r2SCAN predicts that A15 trichromium silicide has a formation energy of -0.16 eV/atom. In experiments on it, the formation enthalpy is -138 kJ/mol, or -0.357 eV/atom (298 K).

PBE gives PrSiB3 (space group I-4m2) a formation energy of -0.49 eV/atom.

r2SCAN predicts that hafnium beryllium silicide (HfBeSi) (space group P63/mmc) has a formation energy of -0.68 eV/atom.

r2SCAN gives LaCu2 (space group P6/mmm) a formation energy of -0.20 eV/atom.

r2SCAN gives Gd4CN2Se (space group P21/m) a formation energy of -1.49 eV/atom.

r2SCAN predicts that vanadium monoxide (space group Pmmn) has a formation energy of -2.23 eV/atom. Measurements on VO (face-centred cubic, NaCl type, Fm-3m) find a formation enthalpy of -432 kJ/mol, or -2.24 eV/atom (298 K).

r2SCAN predicts that rhombohedral titanium(III) fluoride has a formation energy of -3.65 eV/atom. In experiments on TiF3 (R-3c), the formation enthalpy is -343.1 kcal/mol (298 K).

r2SCAN+rVV10 gives ReO2Cl2 (space group C2/m) a formation energy of -1.30 eV/atom.